Simulation summary

orthorhombic arsenic trichloride in P2_12_12_1 by r2SCAN+rVV10 -> lattice energy U_L 60.2 kJ mol⁻¹, lattice energy without dispersion correction 24.6 kJ mol⁻¹
triclinic C3H4O2Se in P1 by r2SCAN+D4 -> lattice energy U_L 95.7 kJ mol⁻¹
orthorhombic PBrCl2 in Pnma by r2SCAN+D4 -> lattice energy U_L 46.6 kJ mol⁻¹, lattice energy without dispersion correction 19.4 kJ mol⁻¹
Te11Cl2 in C2 by r2SCAN+D4 -> lattice energy U_L 327.9 kJ mol⁻¹
triclinic P5N5Cl10 in P1 by r2SCAN+D4 -> lattice energy U_L 110.2 kJ mol⁻¹
monoclinic germanium tetrachloride in P2_1/c by r2SCAN+rVV10 -> lattice energy U_L 51.0 kJ mol⁻¹
trigonal phosphoryl fluoride in P-3m1 by r2SCAN+D4 -> lattice energy U_L 48.1 kJ mol⁻¹, lattice energy without dispersion correction 30.1 kJ mol⁻¹
monoclinic diboron tetrafluoride in P2_1/c by optB86b-vdW -> lattice energy U_L 59.0 kJ mol⁻¹
monoclinic chlorine trifluoride in C2/m by r2SCAN+rVV10 -> lattice energy U_L 51.8 kJ mol⁻¹
GeCH6 in R3 by r2SCAN+D4 -> lattice energy U_L 24.2 kJ mol⁻¹
triclinic P5N5Br10 in P1 by r2SCAN+rVV10 -> lattice energy U_L 145.1 kJ mol⁻¹
monoclinic bromosilane in P2_1/c by r2SCAN+D4 -> lattice energy U_L 35.1 kJ mol⁻¹, lattice energy without dispersion correction 18.2 kJ mol⁻¹
triclinic Hg2AlBr4 in P-1 by r2SCAN+D4 -> lattice energy U_L 280.7 kJ mol⁻¹
triclinic PHClF in P-1 by r2SCAN+D4 -> lattice energy U_L 37.9 kJ mol⁻¹
BBr3 in P63/m by r2SCAN+D4 -> lattice energy U_L 44.3 kJ mol⁻¹
triclinic Si2Te3I2 in P-1 by r2SCAN+D4 -> lattice energy U_L 168.4 kJ mol⁻¹
triclinic PdSe2Br6 in P-1 by r2SCAN+rVV10 -> lattice energy U_L 175.0 kJ mol⁻¹
cubic silane in P2_13 by r2SCAN+D3 -> lattice energy U_L 15.4 kJ mol⁻¹
POI2Br in P-1 by rev-vdW-DF2 -> lattice energy U_L 82.6 kJ mol⁻¹
orthorhombic mercury(II) bromide iodide in Cmc2_1 by rev-vdW-DF2 -> lattice energy U_L 79.2 kJ mol⁻¹
monoclinic germanium tetrabromide in P2_1/c by r2SCAN+D4 -> lattice energy U_L 54.5 kJ mol⁻¹
triclinic AlSb2Se2Br5 in P-1 by r2SCAN+D4 -> lattice energy U_L 203.6 kJ mol⁻¹
monoclinic tin tetrachloride in P2_1/c by r2SCAN+rVV10 -> lattice energy U_L 57.2 kJ mol⁻¹
H2SO4 in C2/c by r2SCAN+rVV10 -> lattice energy U_L 112.5 kJ mol⁻¹